Computed values

According to r2SCAN with HSE06's shift, amorphous Sn61Ga30Ge9 oxide (remark: a learned potential made the glass) has an index of refraction at 633 nm of 2.022.